At the PBEsol (partly with r²SCAN force constants) + T-matrix and Boltzmann transport level, a La$_{\mathrm{In}}$ center in wurtzite indium nitride (P6$_3$mc, No. 186) (direction-averaged value for charge-neutral defects) (remark: the same calculation in r2SCAN missed its lab check; the host's gap nearly or wholly closes in this functional) shows a threshold defect concentration (lowering the lattice thermal conductivity at 300 K by 10%) of 9.3e+18 cm⁻³ and a threshold defect concentration (lowering the lattice thermal conductivity at 300 K by 50%) of 1.5e+20 cm⁻³.
At the PBEsol (partly with r²SCAN force constants) + T-matrix and Boltzmann transport level, Cd on In's site in bixbyite In2O3 (Ia-3) (C2-symmetric In site, charge -1, no free-carrier scattering) (remark: the same calculation in r2SCAN missed its lab check on dopants that give free carriers; the defect's scattering is probably a little low) shows a threshold defect concentration (lowering the lattice thermal conductivity at 300 K by 10%) of 3.2e+20 cm⁻³.
According to PBEsol (partly with r²SCAN force constants) + T-matrix and Boltzmann transport, interstitial Cu in C (Fd-3m) (neutral, 1 unpaired electron) (remark: the same calculation in r2SCAN missed its lab check; leaves out scattering by the defect's spin or reorientation; rough, as its electronic state depends on the k-points; the force constants are rough) has a threshold defect concentration (lowering the lattice thermal conductivity at 300 K by 10%) of 7e+17 cm⁻³ and a threshold defect concentration (lowering the lattice thermal conductivity at 300 K by 50%) of 1e+19 cm⁻³.
At the HSE06 (partly with r²SCAN force constants) + T-matrix and Boltzmann transport level, a Rh$_{\mathrm{Ge}}$ center in zinc-blende Ge$_{0.5}$Si$_{0.5}$ (F$\bar{4}$3m, No. 216) (modeled as ordered, uncharged defect, 1 unpaired e⁻) (remark: the same calculation in r2SCAN missed its lab check; leaves out scattering by the defect's spin or reorientation; rough, as its electronic state depends on the k-points; the real, disordered material conducts heat much less well) shows a threshold defect concentration (lowering the lattice thermal conductivity at 300 K by 10%) of 6.1e+17 cm⁻³ and a threshold defect concentration (lowering the lattice thermal conductivity at 300 K by 50%) of 1.7e+19 cm⁻³.
According to PBEsol (partly with r²SCAN force constants) + T-matrix and Boltzmann transport, a Cr$_{\mathrm{Al}}$ center in alpha-aluminum oxide (R$\bar{3}$c, No. 167) (q = -1, S = 4/2, without phonon–carrier scattering, orientational average) (remark: the same calculation in r2SCAN missed its lab check on dopants that give free carriers; the defect's scattering is probably a little low; leaves out scattering by the defect's spin or reorientation; sensitive to a small gap between the defect's levels) has a threshold defect concentration (lowering the lattice thermal conductivity at 300 K by 10%) of 3.8e+19 cm⁻³ and a threshold defect concentration (lowering the lattice thermal conductivity at 300 K by 50%) of 6.4e+20 cm⁻³.
According to PBEsol (partly with r²SCAN force constants) + T-matrix and Boltzmann transport, an As$_{\mathrm{O}}$ center in monoclinic hafnia (threefold-coordinated O site, charge state +5, As relaxed off-site into an interstitial–vacancy-like configuration, free-carrier scattering neglected, directionally averaged) (remark: the same calculation in r2SCAN missed its lab check on dopants that give free carriers; the defect's scattering is probably a little low; the host's anharmonic force constants fit less well than usual) has a threshold defect concentration (lowering the lattice thermal conductivity at 300 K by 10%) of 1.4e+19 cm⁻³ and a threshold defect concentration (lowering the lattice thermal conductivity at 300 K by 50%) of 2.2e+20 cm⁻³.
At the r²SCAN + T-matrix and Boltzmann transport level, a Mo$_{\mathrm{In}}$ center in cubic indium arsenide (F$\bar{4}$3m, No. 216) (q = +1, 2 unpaired spins, without phonon-carrier scattering) (remark: this method missed its lab check on dopants that give free carriers; the defect's scattering is probably a little low; leaves out scattering by the defect's spin or reorientation; the host's gap nearly or wholly closes in this functional) shows a threshold defect concentration (lowering the lattice thermal conductivity at 300 K by 10%) of 3.1e+19 cm⁻³ and a threshold defect concentration (lowering the lattice thermal conductivity at 300 K by 50%) of 5.4e+20 cm⁻³.
According to HSE06 (partly with r²SCAN force constants) + T-matrix and Boltzmann transport, K on Si's site in 4H-SiC (P63mc) (4H polytype, quasi-cubic (k) Si site, charge +1, 2 unpaired electrons, no free-carrier scattering, averaged over directions) (remark: the same calculation in r2SCAN missed its lab check on dopants that give free carriers; the defect's scattering is probably a little low; leaves out scattering by the defect's spin or reorientation; from a small supercell, whose images affect the defect strongly) has a threshold defect concentration (lowering the lattice thermal conductivity at 300 K by 10%) of 1.4e+18 cm⁻³ and a threshold defect concentration (lowering the lattice thermal conductivity at 300 K by 50%) of 4e+19 cm⁻³.
At the PBEsol (partly with r²SCAN force constants) + T-matrix and Boltzmann transport level, a Ca$_{\mathrm{Zn}}$ center in ZnInGaO$_4$ (indium gallium zinc oxide) (R3m, No. 160) (charge-neutral defect, ordered configuration, averaged over crystal directions) (remark: the same calculation in r2SCAN missed its lab check; the real, disordered material conducts heat much less well) shows a threshold defect concentration (lowering the lattice thermal conductivity at 300 K by 10%) of 1e+20 cm⁻³.
According to PBEsol (partly with r²SCAN force constants) + T-matrix and Boltzmann transport, a Mn$_{\mathrm{Ga}}$ center in zinc-blende gallium antimonide (q = -1, 5 unpaired spins, without phonon-carrier scattering) (remark: the same calculation in r2SCAN missed its lab check on dopants that give free carriers; the defect's scattering is probably a little low; leaves out scattering by the defect's spin or reorientation; the host's gap nearly or wholly closes in this functional) has a threshold defect concentration (lowering the lattice thermal conductivity at 300 K by 10%) of 8.6e+18 cm⁻³ and a threshold defect concentration (lowering the lattice thermal conductivity at 300 K by 50%) of 1.6e+20 cm⁻³.
According to PBEsol (partly with r²SCAN force constants) + T-matrix and Boltzmann transport, Pt on Ga's site in wurtzite GaN (P63mc) (charge -1, 2 unpaired electrons, no free-carrier scattering, averaged over directions) (remark: the same calculation in r2SCAN missed its lab check on dopants that give free carriers; the defect's scattering is probably a little low; leaves out scattering by the defect's spin or reorientation) has a threshold defect concentration (lowering the lattice thermal conductivity at 300 K by 10%) of 1.1e+18 cm⁻³ and a threshold defect concentration (lowering the lattice thermal conductivity at 300 K by 50%) of 2.6e+19 cm⁻³.
At the HSE06 (partly with r²SCAN force constants) + T-matrix and Boltzmann transport level, a Cd$_{\mathrm{Si}}$ center in β-silicon nitride (charge state -2, free-carrier scattering neglected, directionally averaged) (remark: the same calculation in r2SCAN missed its lab check on dopants that give free carriers; the defect's scattering is probably a little low; this method makes the pure crystal's conductivity far too high; a defect's relative effect may be much too large) shows a threshold defect concentration (lowering the lattice thermal conductivity at 300 K by 10%) of 1.5e+18 cm⁻³ and a threshold defect concentration (lowering the lattice thermal conductivity at 300 K by 50%) of 2.4e+19 cm⁻³.
At the r²SCAN + T-matrix and Boltzmann transport level, a Si$_{\mathrm{Zr}}$ center in monoclinic zirconium dioxide (charge state 0, optimized geometry with off-center Si, directional average) (remark: this method missed its lab check; the host's anharmonic force constants fit less well than usual) shows a threshold defect concentration (lowering the lattice thermal conductivity at 300 K by 10%) of 3.9e+19 cm⁻³ and a threshold defect concentration (lowering the lattice thermal conductivity at 300 K by 50%) of 6.2e+20 cm⁻³.
According to HSE06 (partly with r²SCAN force constants) + T-matrix and Boltzmann transport, a Mn$_{\mathrm{Zn}}$ center in B4 zinc oxide (q = +1, S = 4/2, without phonon–carrier scattering, orientational average) (remark: the same calculation in r2SCAN missed its lab check on dopants that give free carriers; the defect's scattering is probably a little low; leaves out scattering by the defect's spin or reorientation; from a small supercell, whose images affect the defect strongly) has a threshold defect concentration (lowering the lattice thermal conductivity at 300 K by 10%) of 2.3e+19 cm⁻³ and a threshold defect concentration (lowering the lattice thermal conductivity at 300 K by 50%) of 3e+20 cm⁻³.